First-principles data

* NbMo6 (space group R-3): HSE12s calculated band gap 0.00 eV
* ZrRhAs (space group F-43m), neutral Rh_i, 24-site supercell: mBJ calculated largest Eg near the Fermi energy 0.308 eV, calculated HOMO-LUMO energy gap ΔEHL 0.000 eV
* ordered Mg2Hf0.5Zr0.5FeRh4 (space group I4/mmm): GGA-PBEsol mass density 9.160 g/cm3, nearest-neighbor distance averaged over all atoms 2.655 Å, a 6.167 Å, unit-cell parameter c 12.41 Å, average nearest-neighbor distance around Zr (CN = 8) 2.721 Å, average nearest-neighbor distance around Hf (CN = 8) 2.713 Å
* YInO3 (space group P63cm), S substituting for O (site 3 of 4), 1 in 18: GGA-PBEsol substitution energy E_sub 3.60 eV
* RbAu2PSe4 (space group I222), As_P, 1 out of 4: HSE calculated largest Eg near the Fermi energy 1.774 eV, calculated HOMO-LUMO energy gap ΔEHL 1.774 eV
* (110) V2RhPt3 surface (space group Pmm2), 8.7 Å thick layer: PET-OMat-S (machine-learned potential) specific surface energy 1.93 J/m2
* (110) Sc2Au3Ag surface (space group P4mm), 7.4 Å thick layer: GGA-PBEsol specific surface energy 1.26 J/m2
* (11-20) Co2PdNi surface (space group P-6m2), 5.1 Å thick layer: GGA-PBEsol work function Φ 4.57 eV
* La8Ir5Ni (space group I-4), neutral V_Ir (site 1 of 2), 28-site supercell: HSE03 electronic density of states near the Fermi level (within about 0.4 eV) 0.512 states/eV per atom
* NiBi4 (space group P4/nbm), (100) surface, 9.7 Å film: r²SCAN electronic density of states near the Fermi level (within about 0.2 eV) 0.513 states/eV per atom
* (100) SrRh2Ga2 surface (space group P4/nmm), 4.3 Å thick layer: HSE (remark: doubtful) electronic density of states near the Fermi level (within about 0.2 eV) 0.207 states/eV per atom
* LaAuOS (space group Cmme), neutral O vacancy, 32-atom cell: HSE03 (remark: doubtful) net spin magnetization integrated over the cell 0.000 Bohr magnetons